Computed values

PBE+D3(BJ) gives Bi2Sb2Se3STe2 (Pm) a ΔE_mix vs. R3m BiSbSe2Te and R3m BiSbS2Te of 2.003 meV atom⁻¹.